At the ωB97M-V/SMD//B3LYP-D4 level, the second transition state in the aqueous cleavage of the Si-H bond of Si(SiH3)3-H (a cluster model of silicon) by F⁻ (2 further explicit waters, etchant at 1 mol/L, associative path; at this point: Si-H breaks and H transfer) shows a Si-H Wiberg bond order (bond to the leaving group) of 0.05, an intrinsic atomic orbital charge on the central Si of 0.51 e and an intrinsic atomic orbital charge on the leaving H of -0.14 e.